Simulation summary

G0W0@ωB97X-D3(BJ)//ωB97X-D3(BJ) gives gaseous P(NEtMe)2(OH) (name: bis(ethylmethylamino)(hydroxy)phosphine) a binding energy of occupied level 13, counted from the highest, with levels of like energy grouped of 15.8 eV, a binding energy of occupied level 14, counted from the highest, with levels of like energy grouped of 16.4 eV, a binding energy of occupied level 15, counted from the highest, with levels of like energy grouped of 17.0 eV, a binding energy of occupied level 16, counted from the highest, with levels of like energy grouped of 18.4 eV and a binding energy of occupied level 17, counted from the highest, with levels of like energy grouped of 19.6 eV.

harmonic transition-state theory on rev-vdW-DF2 predicts that the reaction Mo((CH3)3CN)2Cl2* → Mo(CH3C(CH2)(CH3)N)((CH3)3CN)Cl2* + H* on Mo(110) precovered with 11.4 H per nm² (1.75 nm² cell) (remark: this method missed its lab check on clean surfaces' barriers; may be too fast, as any rise to the separated fragments isn't counted) has a decadic logarithm of the forward rate coefficient in s⁻¹ at 200 °C of 6.1, a decadic logarithm of the forward rate coefficient in s⁻¹ at 300 °C of 7.3, a decadic logarithm of the forward rate coefficient in s⁻¹ at 400 °C of 8.1 and a log10(reaction probability per collision from the gas) at 300 °C, site blocking by the layer ignored of 0.0.